As vacancy near the interface of In0.5Ga0.5P strained in-plane to the GaAs(001) lattice, 2.1 Å deep in GaAs, measured from interface 1, 4-fold coordinated by Ga by HISS (remark: one site in one model; a metastable level in HSE06; the same calculation in HSE06 missed its lab check) → (+3/+2) charge transition level above the VBM of GaAs 0.24 eV, (+2/+1) charge transition level above the VBM of GaAs 0.06 eV, (+1/0) charge transition level above the VBM of GaAs 1.00 eV, (0/-1) charge transition level above the VBM of GaAs 1.02 eV